| Compound | Symmetry | Method | Resistivity times mean free path along worst axis [×10⁻¹⁶ Ω m²] |
|---|---|---|---|
| LaRuGe2 | Pnma | r2SCAN | 60.6 |
| Ti₂TaPd₃ | Cmmm, orthorhombic | r2SCAN | 15.1 |
| Nb12InGa3 | Pmmm | r2SCAN | 12.3 |
| Zr₂TaSe₆ | C2/m, monoclinic | r2SCAN+rVV10 | 194 |
| SmCuSn | P63mc | r2SCAN | 152 |
| Y₃AgGa₂ | P-3m1, trigonal | r2SCAN | 35.1 |
| Y₈PtGe₃Te₄ | R-3m, rhombohedral | r2SCAN+rVV10 | 53.3 |
| Sr₅PtAg | P2₁/m, monoclinic | r2SCAN | 54.8 |